Computed values

Task: estimate the SCAN result for CsRb3Pb4Br12 (Im-3m) (remark: doubtful: it includes the strain energy of another functional's geometry).
Answer: excess enthalpy over a mechanical mixture of Pm$\bar{3}$m CsPbBr$_{3}$ and Pm$\bar{3}$m RbPbBr$_{3}$ -0.109 meV per atom